First-principles data

1. Sc2SeSCl2 in #13, (010)-oriented surface: r2SCAN+D4 surface energy 0.10 J/m2
2. Co3B in #140, (101)-oriented surface: DFT-r2SCAN surface energy 2.72 J/m2